DFT results

r²SCAN run on InGaZnO4 in the amorphous state, O atom (bonded to 2 In and 1 Ga; 2.74 Å from the defect) at interstitial H (charge +1; as a hydroxyl; nearest metals In at 2.5 Å, Ga at 2.5 Å, Zn at 2.5 Å, In at 2.5 Å and In at 3.0 Å) (remark: not checked against measurements; a learned potential made the glass; without the cell's charged background, about 0.2 eV higher per unit of positive charge; with the core hole its sign may differ) finished: O 1s binding energy shift in the initial-state approximation, relative to the O mean in the pristine film = -0.08 eV, O 1s binding energy shift in the initial-state approximation, relative to the same atom without the defect = 0.28 eV